Computed values

| formula | system | functional | strongest attractive force pulling the hydrogen atom back towards the surface [eV/Å] | upward shift of the hydrogen atom where the force is largest [Å] | exit angle relative to the surface normal as the hydrogen breaks free [degrees] | in-plane kinetic energy of H on leaving the surface [eV] | slab kinetic energy as the H atom clears the surface [eV] | largest substrate-atom displacement u_max at the instant the emitted H gets clear [Å] |
|---|---|---|---|---|---|---|---|---|
| initially clean Mo(110) with 7.2 H atoms added per nm² | recoil ejection of H from the surface, kick along the outward normal to the H atom, which has 3 H-Mo bonds to the surface and is outermost, 0.84 nm² cell at 0 K, one trajectory after a recoil of 3.318 eV | r2SCAN molecular dynamics | 2.02 | 0.98 | 18 | 0.02 | 0.01 | 0.04 |